formula & symmetry & functional & result \\
\hline
CoNi$_3$Ga$_4$ & I4/mmm & r²SCAN & Co 3d PDOS at E$_F$ (states/eV/Co atom) 0.39; Ni 3d PDOS at E$_F$ (states/eV/Ni atom) 0.37; Ga 4s PDOS at E$_F$ (states/eV/Ga atom) 0.030; Ga 4p PDOS at E$_F$ (states/eV/Ga atom) 0.17 \\
Au$_2$InSn$_3$ & Ibam & r²SCAN & Au 5d PDOS at E$_F$ (states/eV/Au atom) 0.10; In 5s PDOS at E$_F$ (states/eV/In atom) 0.13; In 5p PDOS at E$_F$ (states/eV/In atom) 0.34; Sn 5s PDOS at E$_F$ (states/eV/Sn atom) 0.12; Sn 5p PDOS at E$_F$ (states/eV/Sn atom) 0.41 \\